evGW0@r2SCAN gives C14H14I2N2OZn (space group #2) a calculated Eg of 4.4 eV.
LAK predicts that TaWIr6 (space group #187) has a mean density of states in a window of roughly ±0.2 eV centred on EF of 0.427 states/eV per atom.
r²SCAN predicts that Ti8Fe6IrPt (space group #139) (biaxially strained by -1% in the (110) plane) has a volume of 13 A^3/atom.
PBEsol gives RuIr2AgCu4 (space group #166) a formation energy from the elements of 0.3 eV atom⁻¹.
r2SCANh gives In3Al3Sb2As4 (space group P3m1) a calculated lowest direct bandgap of 0.983 eV and a median optical transition energy of 4.516 eV.
PBEsol predicts that Bi2TaPO8 (space group #13) has a formation energy from the elements of -2.1 eV atom⁻¹.
PBEsol predicts that FeCo3Ni3 (space group #160) has a volume of 10 A^3/atom.
PBEsol gives NaCaLuH6 (space group P-6) (+1.6% biaxial strain in the (11-20) plane) an electron effective mass of 1.06 mₑ.
GFN1-xTB (tight binding) gives Sn4Si9C (space group #8) (uniaxially strained by -1.6% along [001]) a volume of 21 A^3/atom.
PET-MAD-S 1.6 (machine-learned potential) gives Sc6Co3AsP2 (space group #5) (at a pressure of 2.5 GPa) a volume of 16 A^3/atom.
PBEsol predicts that ScAgSe2 (space group #164) (ε_biax = +2.25% in the (10-10) plane, all other strains zero) has an orientationally averaged effective hole mass (harmonic average) of 0.254 mₑ, an E_strain of 9.994 meV/atom and a mean in-plane stress σ∥ (positive = tensile) of 3.446 GPa.
MACE-MPA-0 (machine-learned potential) predicts that Mg2LaSmCu4 (space group P-6m2) (+0.5% uniaxial strain along [0001]) has a volume of 21 A^3/atom.
r2SCAN+rVV10 gives C7H4Br2Se (space group P21/m) an electron effective mass of 1.32 mₑ.
HSE06 predicts that ScZrCoSi2 (space group #12) has a calculated Eg of 0.0 eV.
DD-RSH-CAM predicts that C5N4 (space group #161) ([1-100]–[11-20] shear strain: +6.75%) has a calculated Eg of 10.1 eV.
HSE06+D3(BJ) predicts that ZrTi4Te10 (space group P-3m1) has a calculated Eg of 0.0 eV.